Simulation summary

formula  symmetry  system  method  remark  result
triclinic C$_{12}$H$_{14}$Cl$_4$N$_4$O$_2$Pt  P-1, No. 2  -  GLLB-SC  doubtful  hole mass (harmonic mean over directions) 4.847 m_e
aluminum nitride (AlN)  -  [1-100]–[11-20] shear strain: +4.5%  HSEsol  doubtful: the result may have an error that comes from the set-up or the analysis  hole mass (harmonic mean over directions) 0.689 m_e
rhombohedral sodium indium bismuth chloride (Na$_2$InBiCl$_6$)  R3, No. 146  -  r2SCAN meta-GGA  -  hole mass (harmonic mean over directions) 1.895 m_e
trigonal Li$_2$SeTa$_2$Te$_3$  P3m1, No. 156  at p = 1 GPa  WC  -  hole mass (harmonic mean over directions) 0.797 m_e
monoclinic Cu2SiS3  Cc  +5.4% shear strain between [100] and [010]  r2SCAN meta-GGA  -  hole mass (harmonic mean over directions) 0.736 m_e; energy relative to the unstrained cell 6.787 meV/atom; shear stress 2.298 GPa
tetragonal barium copper gold antimonide (Ba$_4$CuAuSb$_2$)  P4/mmm, No. 123  fixed Ba$_4$CuAuAs$_2$ cell  r2SCAN meta-GGA  -  hole mass (harmonic mean over directions) 0.134 m_e
tetragonal barium titanium tin oxide (Ba$_2$TiSnO$_6$)  P4/mmm, No. 123  [001]–[110] shear strain: +5.4%  WC  doubtful  hole mass (harmonic mean over directions) 1.096 m_e
tetragonal mercury tungsten oxide (HgWO$_4$)  I4$_1$/a, No. 88  -  DFT (PBEsol)  -  hole mass (harmonic mean over directions) 2.124 m_e
orthorhombic Al$_3$As$_4$Ga$_2$Sb  Imm2, No. 44  -  LAK  -  hole mass (harmonic mean over directions) 0.221 m_e
triclinic Br$_4$C$_4$S$_3$  P-1, No. 2  (010) biaxial strain, ε = -0.75%  rVV10  doubtful  hole mass (harmonic mean over directions) 2.816 m_e
InB2N3  P63/m  at 1 GPa  rVV10  -  hole mass (harmonic mean over directions) 1.689 m_e
orthorhombic C$_3$H$_5$N$_3$O$_8$  Cmc2$_1$, No. 36  (001) biaxial strain, ε = -1.5%  r²SCAN+rVV10  doubtful  hole mass (harmonic mean over directions) 4.923 m_e
BaIn2B2O7  Cmcm  -  r2SCAN meta-GGA  doubtful  hole mass (harmonic mean over directions) 2.111 m_e
triclinic C$_{18}$H$_4$F$_4$N$_4$S$_4$  P-1, No. 2  -  r²SCAN+D4  -  hole mass (harmonic mean over directions) 2.886 m_e
NiB2SiO6  R-3  -  DFT (PBEsol)  doubtful  hole mass (harmonic mean over directions) 7.559 m_e
tetragonal GeLi$_2$PbSe$_4$  I-42m, No. 121  -  DFT (PBEsol)  -  hole mass (harmonic mean over directions) 0.492 m_e; shear modulus (Hill average) 17.27 GPa; Young's modulus (Hill average) 45.26 GPa; elastic constant C11 71.10 GPa; elastic constant C12 27.90 GPa
C6H8N2O2  P21/c  -  rVV10  -  hole mass (harmonic mean over directions) 2.852 m_e
cubic Hf3N4  I-43d  +2.4% uniaxial strain along [111], other dimensions held  r2SCAN meta-GGA  -  hole mass (harmonic mean over directions) 0.598 m_e; energy relative to the unstrained cell 5.730 meV/atom; uniaxial stress, positive in tension 6.543 GPa
orthorhombic scandium indium oxide (ScInO$_3$)  Pmn2$_1$, No. 31  fixed YScO$_3$ cell  HSE06 hybrid DFT  doubtful  hole mass (harmonic mean over directions) 1.964 m_e
monoclinic lead ruthenium oxide (PbRuO$_3$)  P2$_1$/m, No. 11  at p = 8 GPa  mBJ  -  hole mass (harmonic mean over directions) 0.529 m_e
monoclinic yttrium scandium thallium selenide (YScTl$_2$Se$_4$)  P2/m, No. 10  -  LDA (VWN)  -  hole mass (harmonic mean over directions) 0.242 m_e
triclinic C$_6$H$_{16}$O$_4$P$_2$  P-1, No. 2  -  rVV10  doubtful  hole mass (harmonic mean over directions) 1.617 m_e
tetragonal lithium magnesium tin telluride (Li$_2$MgSnTe$_4$)  I-4, No. 82  -  DFT (PBEsol)  -  hole mass (harmonic mean over directions) 0.390 m_e; shear modulus (Hill average) 8.83 GPa; Young's modulus (Hill average) 23.72 GPa; elastic constant C11 31.40 GPa; elastic constant C12 20.06 GPa
rhombohedral BeCd$_3$S$_2$Te$_2$  R3m, No. 160  -  r2SCAN meta-GGA  -  hole mass (harmonic mean over directions) 0.315 m_e; shear modulus (Hill average) 18.37 GPa; Young's modulus (Hill average) 49.35 GPa; elastic constant C11 79.09 GPa; elastic constant C12 36.27 GPa